Crystal	Symmetry	Theory	Remark	Magnetization M [Bohr magnetons per atom]	observed
Li2Pd2H3	P4/mmm, tetragonal	PBEsol	-	0.00	-
Ca4BiSb3	Pm-3m, cubic	r2SCAN	-	0.00	-
RbTeO3	Cc, monoclinic	r2SCAN	-	0.00	-
BaLa2Hf(BO3)4	P-1, triclinic	r2SCAN	-	0.00	-
CaZnGaSi5As2	P-3m1, trigonal	r2SCAN	-	0.00	-
Zn2NCl	Pna2_1, orthorhombic	r2SCAN	-	0.00	-
Mn5Fe4Sb2Se5	I4/mmm	r2SCAN	the magnetic order is undecided	0.40	-
TlBiSb	Imm2	r2SCAN+rVV10	-	0.00	-
ZnSb2	P4_12_12, tetragonal	HSE06	-	0.00	-
LiW2O6	P4_2/mnm, tetragonal	r2SCAN	-	0.03	-
Li2Ru6Ag5Ge2Si3	P4/mmm, tetragonal	r2SCAN	-	0.00	-
Se3S	P3_121, trigonal	r2SCAN+rVV10	-	0.00	-
antifluorite diberyllium boride	-	r2SCAN	-	0.00	-
Cd3Te2S	P31m, trigonal	r2SCAN	-	0.00	-
PtGa2	I4/mcm, tetragonal	r2SCAN	-	0.00	-
L12 Cu3Ag	Pm-3m	r2SCAN	-	0.00	-
AgMgBe2AlTe5	C2, monoclinic	r2SCAN+rVV10	-	0.00	-
RbRe2O6	Fd-3m	r2SCAN	-	0.33	-
BeSi2C2	P3m1, trigonal	r2SCAN	-	0.00	-
V2Cr2SiB6	Cmmm, orthorhombic	r2SCAN	-	0.00	-
Si2O3Br2	C2, monoclinic	r2SCAN	-	0.00	-
NdN (neodymium nitride)	P6_3mc, hexagonal	LDA	4f moments left out	0.00	NdN (NaCl type, Fm-3m): saturation moment per atom = 1.55 μB (0 K)
Hg-1234 (Ba2Ca3Cu4HgO10)	-	r2SCAN+U	-	0.00	-
SrTa4O8	Cm, monoclinic	r2SCAN	-	0.00	-